[G0W0@ωB97X-D3(BJ)//ωB97X-D3(BJ)] gaseous MoCp2Cl2, name: dichlorobis(cyclopentadienyl)molybdenum (remark: not checked against measurements): binding energy of occupied level 19 counted down from the HOMO, degenerate levels counted once = 22.4 eV, binding energy of occupied level 20 counted down from the HOMO, degenerate levels counted once = 23.4 eV, binding energy of occupied level 21 counted down from the HOMO, degenerate levels counted once = 27.8 eV